DFT results

[r2SCAN+rVV10] triclinic C13H20ClN3O2 (#2): average Bader volume of C = 8.7 Å^3, average Bader volume of H = 5.7 Å^3, average Bader volume of O = 16.2 Å^3, average Bader volume of N = 14.5 Å^3, average Bader volume of Cl = 35.8 Å^3
[r2SCAN] monoclinic F2 Fr1 H1 O6 S2 (#15): average Bader volume of Fr = 41.1 Å^3, average Bader volume of H = 1.1 Å^3, average Bader volume of S = 3.8 Å^3, average Bader volume of O = 18.8 Å^3, average Bader volume of F = 16.5 Å^3